First-principles data

Q: What does DFT-HSE06 give for As on Ga's site near the interface of Al2O3 on In0.5Ga0.5As(110) (0.9 Å into the In0.5Ga0.5As from interface 2, the lower (110) face of In0.5Ga0.5As against Al2O3, at a site bonded to 3 As + 1 O) (remark: one site in one model; shallow levels aren't counted)?
A: The charge state with the lowest formation energy at every Fermi level in the In0.5Ga0.5As gap is 0.00 e.